Simulation summary

* monoclinic Rb2HfBr4I2 (space group C2/m, No. 12), [010] axis strained uniaxially by +2.4%: DFT-HSE06 calculated smallest direct gap 3.808 eV
* tetragonal Rb2AuH5 (space group I4mm, No. 107), under biaxial strain of +3.6% in the (001) plane, other dimensions fixed: DFT-PBEsol (remark: without LO-TO splitting) highest zone-center phonon frequency 2026 cm⁻¹
* orthorhombic TiPt4Al (space group Cmmm, No. 65), under biaxial strain of +2% in the (001) plane: DFT-r2SCAN (remark: without LO-TO splitting) highest zone-center phonon frequency 364 cm⁻¹
* HfSi5C6 (space group R3), -3% biaxial strain in the (0001) plane: DFT-PBEsol (remark: without LO-TO splitting) highest zone-center phonon frequency 909 cm⁻¹
* monoclinic ordered Mg0.75Zn0.25O (space group C2/m, No. 12), under biaxial strain of +1.5% in the (100) plane: DFT-HSE06 calculated smallest direct gap 5.302 eV
* tetragonal Ti4RuPd (space group P4/mmm, No. 123), under biaxial strain of -3% in the (001) plane, other dimensions fixed: DFT (LDA) (remark: doubtful: the average over energy may be far from the value at the Fermi level itself, and can even change the other way) density of states within about 0.2 eV of the Fermi level 0.671 states/eV per atom
* orthorhombic ordered Y2As0.5Sb0.5Bi (space group Cmmm, No. 65): DFT-r2SCAN density 6.847 g/cm³, mean distance to the nearest neighbour 3.050 Å, lattice constant a 8.747 Å, lattice constant b 12.35 Å, lattice constant c 4.356 Å, mean distance from Sb to its 6 nearest neighbours 3.159 Å
* rhombohedral LaAsO3 (space group R3m, No. 160): DFT-PBEsol shear modulus (Hill average) 12.47 GPa, Young's modulus (Hill average) 34.63 GPa, elastic constant C11 124.7 GPa, elastic constant C12 93.86 GPa, elastic constant C13 42.74 GPa